Within DFT (r2SCAN), the Cu interstitial adjacent to Sc incorporated on the Hf sublattice (Cu_i–Sc_Hf) in monoclinic hafnium dioxide in P2_1/c (net spin moment: 0 μB for charge 0, 1 μB for charge -1, metastable defect configuration for charge 0) (remark: one charge is never the lowest (negative U); the host also self-traps holes; such energies were too low in their lab check) is found to have a vertical optical emission energy, defect to valence band, charge -1 before capture of 3.12 eV.